| formula | space group | functional | remark | ΔEf [eV per atom] |
|---|---|---|---|---|
| InGa3P3As | R3m | optB86b-vdW | doubtful: it includes the strain energy of another functional's geometry | -0.30 |
| BaNbCuAs2 | I-4m2 | r2SCAN-L | doubtful: it includes the strain energy of another functional's geometry | -0.69 |
| SrCaAg2 | Fm-3m | optPBE-vdW | - | -0.35 |
| In2B2NSb3 | P3m1 | PET-OMAD-S (machine-learned potential) | - | 0.31 |
| Na3AlP2 | Ibam | PET-OMAD-S (machine-learned potential) | - | -0.50 |
| RbTlHgS2 | P2/c | optB88-vdW | - | -0.65 |
| RhCoP | F-43m | MACE-MPA-0 (machine-learned potential) | - | -0.61 |
| Zr2MoMg | P4/mmm | SevenNet-l3i5 (machine-learned potential) | doubtful: it relaxed to a cell whose proportions differ from the given one's by over 8% | 0.00 |
| MgGe4O9 | C2 | LDA | doubtful: it includes the strain energy of another functional's geometry | -2.03 |
| HgZnSe2 | I-42d | MACE-MPA-0+D3(BJ) (machine-learned potential) | - | -0.43 |
| Mg3O2Se | Immm | r2SCAN | - | -2.10 |
| Y2SSe2 | C2/m | PET-MAD-S 1.6 (machine-learned potential) | - | -2.28 |
| Pd3PtAg2S6 | P-3m1 | r2SCAN | - | -0.37 |
| Y2AgAuS4 | Pm | HSE06 | - | -1.48 |
| Pt3In4 | R-3m | HSE06 | doubtful: it includes the strain energy of another functional's geometry | -0.60 |
| MgZnSeS | Pna2_1 | r2SCAN+D3(BJ) | doubtful: it includes the strain energy of another functional's geometry | -1.25 |